| Crystal | System | Functional | Shortest O–Ru distance between the molecule and the surface (O in the molecule, Ru in the surface) [Å] | net molecular charge in the adsorbed state (Bader partitioning) [e] |
|---|---|---|---|---|
| bare (0001) face of ruthenium | isopropanol adsorbed, 1.01 nm² cell | r²SCAN+rVV10 | 2.24 | 0.02 |